Simulation summary

According to HSE06, manganese at the silicon position in zinc-blende Si0.5Ge0.5 (ordered alloy, q = -2, S = 5/2, near-Td) has a net spin on all the Ge atoms of 0.15 electrons, a net spin on all the Mn atoms of 4.65 electrons and a net spin on all the Si atoms of 0.20 electrons.